DFT results

formula & symmetry & system & functional & result & experiment \\
\hline
Ta$_5$N$_6$ & P6$_3$/mcm & - & DFT (PBEsol) & density 13.73 g/cm³; energy above competing phases -18 meV/atom; states at Fermi level 0.36 per eV per atom & - \\
aluminium nitride & - & - & DFT (r2SCAN) & lattice thermal conductivity along a at 300 K by the Boltzmann equation in r2SCAN 341.58 W/(m K); lattice thermal conductivity along b at 300 K by the Boltzmann equation in r2SCAN 341.58 W/(m K); lattice thermal conductivity along c at 300 K by the Boltzmann equation in r2SCAN 308.51 W/(m K); free path beyond which half of the heat is carried at 300 K by the Boltzmann equation in r2SCAN 261.6 nm; mean lattice thermal conductivity with one isotope of each element at 300 K by the Boltzmann equation in r2SCAN 330.86 W/(m K); share of the heat-carrying phonons' scattering that is by four-phonon collisions at 300 K by the Boltzmann equation in r2SCAN 2.0 % & thermal conductivity = 180 W/(m K) (wurtzite, ceramic), thermal conductivity = 170 W/(m K) (packaging ceramic) \\
HfMoAl$_6$ & P4/mmm & (101) surface & DFT (r2SCAN) & surface energy 1.67 J/m² & - \\
I-copper tungsten sulfide & I$\bar{4}$2m & - & vdW-DF-cx & magnetic moment 0.00 μB per atom & - \\
Cd$_4$BeTe$_5$ & I$\bar{4}$ & - & DFT (r2SCAN) & volume 32.2 Å³ per atom & - \\
ScPt2In2 & P-3m1 & - & r2SCAN+rVV10, with independent particles & film's extinction coefficient k at 193 nm 2.15; film's refractive index n at 193 nm 1.62 & - \\
Ag$_2$CdSnTe$_4$ & I$\bar{4}$ & temperature: 300 & Boltzmann equation in r2SCAN+rVV10 & mean lattice thermal conductivity at 300 K by the Boltzmann equation in r2SCAN 1.08 W/(m K); lattice thermal conductivity in its worst direction at 300 K by the Boltzmann equation in r2SCAN 1.07 W/(m K); ratio of the best direction's lattice thermal conductivity to the worst's at 300 K by the Boltzmann equation in r2SCAN 1.04; mean width of the phonons, as a share of their frequency, at 300 K by the Boltzmann equation in r2SCAN 5.50 %; share of the lattice thermal conductivity that is tunnelling between modes at 300 K by the Boltzmann equation in r2SCAN 9.00 % & - \\
ThWB$_4$ & Cmmm & - & DFT (r2SCAN) & volume 11.4 Å³ per atom & - \\